O vacancy holding one H in amorphous In-Ti oxide (In:Ti = 5:1) / HISS (remark: a learned potential made the glass; not checked against measurements) / standard deviation over sites of the reaction energy per H for filling the vacancy from H₂ gas, charge state 0 empty and +1 filled, Fermi level at the CBM 0.44 eV / standard deviation over sites of the reaction energy per H for filling the vacancy from H₂ gas, charge state +2 empty and +1 filled, Fermi level at the CBM 0.55 eV